{"compound": "Ba2Mg6PbSi2", "space_group": "Cm", "method": "r2SCAN", "⟨d⟩ from the Pb site to its 5 NNs [Å]": 2.957}